| compound | space group | case | method | remark | result |
|---|---|---|---|---|---|
| Lu-Zr compound LuZr3 | Pmm2 | - | LDA | doubtful: the average over energy may be far from the value at the Fermi level itself, and can even change the other way | density of states within about 0.2 eV of the Fermi level 0.952 states/eV per atom; mean Fermi velocity 2.553 10⁵ m/s |
| Mo-Pd-Zn compound MoPd6Zn | P4/mmm | - | PBEsol | - | lowest optical phonon at the zone centre (negative if imaginary) 108.6 cm⁻¹ |
| Pb3Hg3SeTe5 | Pmm2 | cell parameters taken from Cd3Hg3SeTe5 | PBE0 | - | calculated band gap 1.5 eV |
| niobium cobalt nickel silicide Nb2CoNi3Si4 | C222 | - | rMS-RPBEl | - | density of states within about 0.4 eV of the Fermi level 0.494 states/eV per atom; spin polarisation near the Fermi level 0.78 %; largest spin moment on one atom 0.733 μB; energy of mixing from NbNi2Si2 and NbCo2Si2 in the I4/mmm structure 3.486 meV/atom |
| K4InI3Br2 | C2/m | under uniaxial strain of +3% in the [010] direction | r2SCAN+D4 | - | energy relative to the unstrained cell 3.659 meV/atom; uniaxial stress, positive in tension 0.895 GPa |
| Ba3Sr3O2S4 | Cm | - | PBEsol | - | longitudinal speed of sound in a polycrystal 4.211 km/s; transverse speed of sound in a polycrystal 2.193 km/s; elastic Debye temperature 248.2 K |
| ordered In0.25Ga0.5Al0.25As | Amm2 | uniaxially strained by -3% along [100], zero transverse strain | HSE06 | - | mean distance to the nearest neighbour 2.457 Å; shortest distance from Ga to its first shell of neighbours 2.431 Å; longest distance from Ga to its first shell of neighbours 2.494 Å |
| francium platinum hydride FrPtH | Cmcm | - | BEEF-vdW | - | bulk modulus 19 GPa |